First-principles data

At the HSE level, a (11-20)-oriented BaOsF6 surface (#166) (thickness t = 11.3 Å) shows a maximum site-projected spin moment of 1.221 Bohr magnetons. At the GGA-PBEsol level, a (010)-oriented Ca2CoTeO6 surface (#14) (thickness t = 11.2 Å) shows a maximum site-projected spin moment of 2.692 Bohr magnetons. At the HSE level, a (010)-oriented Ag3MnF7 surface (#8) (thickness t = 3.5 Å) shows a maximum site-projected spin moment of 2.618 Bohr magnetons. According to GGA-PBEsol, a substitutional iron impurity at the boron site in magnesium boron nitride (#123) (1 out of 8) (remark: doubtful: differences from other cells or methods may come from unequal k-meshes, smearings or other settings) has a maximum site-projected spin moment of 2.028 Bohr magnetons.